Crystal	Space group	System	Functional	Remark	Result
FeCo3	Pmmm	-	LDA	doubtful: it includes the strain energy of another functional's geometry	formation energy 0.0 eV atom⁻¹
Ti2GaAl	P4/mmm	+3% uniaxial strain along [110]	r2SCAN	-	computed VBM–CBM gap 0.0 eV
CdMgTe3Zn	P3m1, trigonal	+1% biaxial strain in the (0001) plane	PBEsol	doubtful	relative permittivity ε_r (electronic contribution, averaged over directions) 8.021; long-wavelength index of refraction (isotropic average) 2.832
NbO6ScSr2	P4/mmm, tetragonal	on the lattice of Ca2ScNbO6	mBJ	-	computed VBM–CBM gap 1.5 eV